one Cs atom on free-standing monolayer 1H-MoTe2 with O in place of one Te of the upper face, at the transition state for passing through by r²SCAN+rVV10 => nearest-neighbor Cs–Mo distance 3.06 Å, energy required to deform the sheet 5.63 eV